| crystal | case | theory | remark | (+2/0) charge transition level above the VBM of amorphous InGaZnO4 [eV] |
|---|---|---|---|---|
| model 2 of the a-SiO2/a-InGaZnO4 interface with a nearby oxygen vacancy | within non-crystalline InGaZnO4, 1.2 Å from interface no. 1 | HISS | one site in one model; one charge is only metastable; the glass itself may hold the carrier; the defect moves or rebonds away from this site; a lower state of another sort isn't counted; an unsure charge correction; a lower structure may be missing; the same calculation in HSE06 missed its lab check | 4.05 |